{"formula": "LiInCr4S8", "sg": "F-43m, no. 216", "xc": "r2SCAN", "average spin moment per Cr atom including induced moments [μB]": 3}
{"formula": "C9H24Ga2N2", "sg": "P2/c, no. 13", "xc": "r2SCAN+rVV10", "E_form [eV/atom]": -0.1}
{"formula": "NiVTe", "sg": "P-3m1, no. 164", "xc": "r2SCAN+rVV10", "σ_abs/V for a small spherical nanoparticle in water at λ = 400–700 nm [μm²/μm³]": 13, "σ_abs/V for a small spherical nanoparticle in water at λ = 700–1350 nm [μm²/μm³]": 4.7}
{"formula": "SrAuZn", "sg": "Pnma, no. 62", "xc": "r2SCAN", "atomic volume [Å^3/atom]": 24}
{"formula": "Tl5UTe4", "sg": "C2/m, no. 12", "xc": "r2SCAN+rVV10", "mean Tl Bader volume [Å³]": 31.0, "mean U Bader volume [Å³]": 24.4, "mean Te Bader volume [Å³]": 41.0}
{"formula": "TlCoInCl6", "sg": "C2, no. 5", "xc": "r2SCAN+U+rVV10", "separation of the two highest valence bands in the VBM spin channel [eV]": 0.08}
{"formula": "Ba2Ga3Al4Ge", "sg": "P-4m2, no. 115", "xc": "r2SCAN", "(ρλ)_max (worst transport axis) [×10⁻¹⁶ Ω m²]": 101}
{"formula": "Rb2Cr2O(AsO4)2", "sg": "Pnma", "xc": "HSE06", "calculated lowest direct bandgap [eV]": 3.89}